Simulation summary

crystal  system  theory  remark  ¹¹⁵In NMR quadrupolar coupling parameter C_Q [MHz]  electric field gradient asymmetry parameter
amorphous-phase InGaZnO₄  In atom (bonded to 6 O; 3.98 Å from the defect) at an O vacancy holding one H (charge -1; as H on metal; the missing O was bonded to 2 Ga and 1 Zn; nearest metals Ga at 1.9 Å, Zn at 2.1 Å, Ga at 2.7 Å, Ga at 3.1 Å and Zn at 3.4 Å)  r2SCAN meta-GGA  such values missed their lab check, which had only other elements; a learned potential made the glass; it may ionize in a larger cell; metals trap two of the electrons, and in HSE06 such forms are almost never as stable as charge +1  155  0.52